First-principles data

Within ωB97X-D3(BJ), the gas-phase protolysis Ni(tmeda)Cl2 + (CH3)2NNH2 → Ni(CH3N(CH3)NH)(tmeda)Cl + HCl (tmeda: tetramethylethylenediamine) (remark: a ground state's spin is unsure) is found to have a new Ni–N bond length in the first product of 1.84 angstrom, a Ni–N Mayer bond order in the first product (new bond) of 0.92 and a q_Ni (Hirshfeld, product 1) of 0.23 e.
the gas-phase ligand exchange Ni(CH2CHCH2)Cp + Al(N(CH3)2)3 → Ni(N(CH3)2)Cp + Al(CH2CHCH2)(N(CH3)2)2 was studied in ωB97X-D3(BJ), where its new Ni–N bond length in the first product equals 1.79 angstrom, its Ni–N Mayer bond order in the first product (new bond) equals 1.02, its q_Ni (Hirshfeld, product 1) equals 0.25 e, its length of the newly formed Al–C bond in the second product equals 1.96 angstrom, its MBO of the newly formed Al–C bond in product 2 equals 1.14 and its partial atomic charge of aluminum in the second product (Hirshfeld method) equals 0.56 e.